Computed values

1. the aqueous cleavage of the Y-O bond of YF2(H2O)-OY(OH)2(H2O) (a cluster model of Y2O3) by H2O2 (keeping its O-O bond), 3 further explicit waters, etchant at 1 mol/L, a path on which the metal first binds the new group: ωB97M-V/SMD//B3LYP-D4 (remark: this method missed its lab check; the metal has fewer neighbors than in many solids, so may react far more easily than its film; the metal may hold too few waters; ωB97M-V's barriers on metals are below measured ones; forms with a further bridge, which can be much lower, were left out) gas-phase electronic energy component of the Gibbs free energy of activation at 25 °C 42.9 kJ/mol, contribution of implicit solvation to the free energy of activation at 25 °C 2.3 kJ/mol, vibrational zero-point term in the activation Gibbs energy at T = 25 °C -4.9 kJ/mol, thermal enthalpy part of the Gibbs energy barrier at 25 °C -4.1 kJ/mol, entropy term (-TΔS) of the free energy barrier at 25 °C 7.0 kJ/mol
2. Si–Si bond rupture in aqueous medium with F⁻ as the etching species (silicon represented by the cluster Si(SiH3)2(OH)–SiH3), with 4 extra explicit water molecules and 1 M etchant, via an associative route: ωB97M-V/SMD//B3LYP-D4 (remark: this method missed its lab check) gas-phase electronic energy component of the Gibbs free energy of activation at 25 °C -52.0 kJ/mol, contribution of implicit solvation to the free energy of activation at 25 °C 65.9 kJ/mol, vibrational zero-point term in the activation Gibbs energy at T = 25 °C 0.3 kJ/mol, thermal enthalpy part of the Gibbs energy barrier at 25 °C 1.6 kJ/mol, entropy term (-TΔS) of the free energy barrier at 25 °C 48.6 kJ/mol
3. aqueous cleavage of the Al-O bond of [Al(H2O)5-OH2]³⁺ by water, extra explicit H2O: 3, medium: pure water, reaction: water exchange: ωB97M-V/SMD//B3LYP-D4 (remark: this method missed its lab check; continuum solvation is poor at so high a charge; ωB97M-V's barriers on metals are below measured ones) gas-phase electronic energy component of the Gibbs free energy of activation at 25 °C 4.9 kJ/mol, contribution of implicit solvation to the free energy of activation at 25 °C 62.9 kJ/mol, vibrational zero-point term in the activation Gibbs energy at T = 25 °C -6.7 kJ/mol, thermal enthalpy part of the Gibbs energy barrier at 25 °C 0.2 kJ/mol, entropy term (-TΔS) of the free energy barrier at 25 °C -2.5 kJ/mol
4. the aqueous cleavage of the Si-N bond of Si(OH)-NH at a corner of the cage Si4(NH)6, whose other corners bear H (a cluster model of silicon nitride) by water, 3 further explicit waters, in pure water, direct path with no adduct: ωB97M-V/SMD//B3LYP-D4 (remark: this method missed its lab check; ωB97M-V's Si-N barriers are far below those from measured etch rates) gas-phase electronic energy component of the Gibbs free energy of activation at 25 °C 20.2 kJ/mol, contribution of implicit solvation to the free energy of activation at 25 °C -21.4 kJ/mol, vibrational zero-point term in the activation Gibbs energy at T = 25 °C 11.5 kJ/mol, thermal enthalpy part of the Gibbs energy barrier at 25 °C -2.1 kJ/mol, entropy term (-TΔS) of the free energy barrier at 25 °C 49.3 kJ/mol
5. HF-mediated Si–Ge bond scission in the SiGe model cluster SiH3-GeH3 in water, with 3 extra explicit water molecules and 1 M etchant, via an associative route: ωB97M-V/SMD//B3LYP-D4 (remark: this method missed its lab check; ωB97M-V's barriers for Ge and SiGe are far above those from measured etch rates) gas-phase electronic energy component of the Gibbs free energy of activation at 25 °C 153.1 kJ/mol, contribution of implicit solvation to the free energy of activation at 25 °C -96.3 kJ/mol, vibrational zero-point term in the activation Gibbs energy at T = 25 °C -8.0 kJ/mol, thermal enthalpy part of the Gibbs energy barrier at 25 °C 4.6 kJ/mol, entropy term (-TΔS) of the free energy barrier at 25 °C 31.7 kJ/mol
6. reaction of the HF2⁻ anion with Ge(OH)2F–SiH3 (model compound for SiGe) that cleaves the Ge–Si linkage in water, with 3 extra explicit water molecules and 1 M etchant, via an associative route: ωB97M-V/SMD//B3LYP-D4 (remark: this method missed its lab check; B3LYP-D4 and ωB97M-V disagree, so the saddle may be misplaced; ωB97M-V's barriers for Ge and SiGe are far above those from measured etch rates) gas-phase electronic energy component of the Gibbs free energy of activation at 25 °C 22.9 kJ/mol, contribution of implicit solvation to the free energy of activation at 25 °C 66.8 kJ/mol, vibrational zero-point term in the activation Gibbs energy at T = 25 °C 8.5 kJ/mol, thermal enthalpy part of the Gibbs energy barrier at 25 °C -0.7 kJ/mol, entropy term (-TΔS) of the free energy barrier at 25 °C 54.7 kJ/mol
7. wet-chemical Si-H bond oxidation by aqueous H2O2 in a Si(SiH3)(OH)2-H cluster representing silicon, reactants plus 3 explicit H2O, etchant conc. 1 M, multistep oxidative route: ωB97M-V/SMD//B3LYP-D4 (remark: this method missed its lab check) gas-phase electronic energy component of the Gibbs free energy of activation at 25 °C 3.8 kJ/mol, contribution of implicit solvation to the free energy of activation at 25 °C 58.2 kJ/mol, vibrational zero-point term in the activation Gibbs energy at T = 25 °C 3.7 kJ/mol, thermal enthalpy part of the Gibbs energy barrier at 25 °C -5.4 kJ/mol, entropy term (-TΔS) of the free energy barrier at 25 °C 62.5 kJ/mol
8. reaction in which solvent water hydrolyzes the Zr–N bond of a Zr(OH)3-NHZr(OH)3 cluster mimicking an oxidized zirconium nitride surface, 3 extra explicit H2O, pure water, hydrolysis reaction: ωB97M-V/SMD//B3LYP-D4 (remark: this method missed its lab check; rough, as its top isn't a saddle; the metal has fewer neighbors than in many solids, so may react far more easily than its film; the metal may hold too few waters; ωB97M-V's barriers on metals are below measured ones; forms with a further bridge, which can be much lower, were left out) gas-phase electronic energy component of the Gibbs free energy of activation at 25 °C 51.3 kJ/mol, contribution of implicit solvation to the free energy of activation at 25 °C 9.2 kJ/mol, vibrational zero-point term in the activation Gibbs energy at T = 25 °C -12.0 kJ/mol, thermal enthalpy part of the Gibbs energy barrier at 25 °C 2.7 kJ/mol, entropy term (-TΔS) of the free energy barrier at 25 °C -7.2 kJ/mol
9. Si(GeH3)(OH)2–GeH3 + H2O (aqueous Si–Ge cleavage assisted by H3PO4, SiGe cluster model), with 3 extra explicit water molecules and 1 M etchant, via an associative route: ωB97M-V/SMD//B3LYP-D4 (remark: this method missed its lab check; ωB97M-V's barriers for Ge and SiGe are far above those from measured etch rates) gas-phase electronic energy component of the Gibbs free energy of activation at 25 °C 2.5 kJ/mol, contribution of implicit solvation to the free energy of activation at 25 °C 19.3 kJ/mol, vibrational zero-point term in the activation Gibbs energy at T = 25 °C 4.2 kJ/mol, thermal enthalpy part of the Gibbs energy barrier at 25 °C -3.4 kJ/mol, entropy term (-TΔS) of the free energy barrier at 25 °C 63.4 kJ/mol
10. the aqueous cleavage of the Si-O bond of Si(NH2)(OH)2-OSiH3 (a cluster model of silicon oxynitride) by F⁻, 3 further explicit waters, etchant at 1 mol/L, associative path: ωB97M-V/SMD//B3LYP-D4 (remark: this method missed its lab check) gas-phase electronic energy component of the Gibbs free energy of activation at 25 °C -101.4 kJ/mol, contribution of implicit solvation to the free energy of activation at 25 °C 84.5 kJ/mol, vibrational zero-point term in the activation Gibbs energy at T = 25 °C 14.6 kJ/mol, thermal enthalpy part of the Gibbs energy barrier at 25 °C -6.1 kJ/mol, entropy term (-TΔS) of the free energy barrier at 25 °C 69.4 kJ/mol
11. the aqueous cleavage of the Ge-Si bond of Ge(OH)2F-SiH3 (a cluster model of SiGe) by HF, 3 further explicit waters, etchant at 1 mol/L, associative path: ωB97M-V/SMD//B3LYP-D4 (remark: this method missed its lab check; ωB97M-V's barriers for Ge and SiGe are far above those from measured etch rates) gas-phase electronic energy component of the Gibbs free energy of activation at 25 °C 118.8 kJ/mol, contribution of implicit solvation to the free energy of activation at 25 °C 19.7 kJ/mol, vibrational zero-point term in the activation Gibbs energy at T = 25 °C 0.5 kJ/mol, thermal enthalpy part of the Gibbs energy barrier at 25 °C -0.7 kJ/mol, entropy term (-TΔS) of the free energy barrier at 25 °C 54.0 kJ/mol
12. oxidation of the Ge–H bond in the SiGe cluster model Ge(GeH3)2(SiH3)–H by H2O2 in aqueous solution, 3 additional explicit water molecules, 1 M etchant, single-step oxidation: ωB97M-V/SMD//B3LYP-D4 (remark: this method missed its lab check; B3LYP-D4 and ωB97M-V disagree, so the saddle may be misplaced; probably too high, as this functional overestimates saddles with a long O-O bond; ωB97M-V's barriers for Ge and SiGe are far above those from measured etch rates) gas-phase electronic energy component of the Gibbs free energy of activation at 25 °C 76.7 kJ/mol, contribution of implicit solvation to the free energy of activation at 25 °C 34.6 kJ/mol, vibrational zero-point term in the activation Gibbs energy at T = 25 °C -6.1 kJ/mol, thermal enthalpy part of the Gibbs energy barrier at 25 °C 1.8 kJ/mol, entropy term (-TΔS) of the free energy barrier at 25 °C 49.5 kJ/mol